PBEsol on HSE06 geometries run on α-germanium, vacancy–arsenic complex (V(Ge)–As(Ge)), at the measured lattice, charge -2, spin 1/2, about Cs symmetry, nucleus: Ge with 4 Ge at 2.46 to 2.51 Å, 4.45 Å from the atom with the most spin, mean of 2 alike (remark: probably depends on the cell's size; sensitive to the k-mesh; the isotropic part lacks core polarization) finished: isotropic ⁷³Ge hyperfine coupling a = -5.53 MHz, axial ⁷³Ge hyperfine coupling b (A∥ = a + 2b) = -0.79 MHz